DFT results

1. C (Fd-3m), Hf on C's site, charge +1, spin 1/2, about Cs symmetry, nucleus: C with 4 C at 1.51 to 1.55 Å, 2.26 Å from the atom with the most spin, mean of 2 alike: DD-PBE0 on HSE06 geometries isotropic ¹³C hyperfine coupling a 9.96 MHz, axial ¹³C hyperfine coupling b (A∥ = a + 2b) 2.27 MHz, net spin on the atom (in its Voronoi cell) 0.016 electrons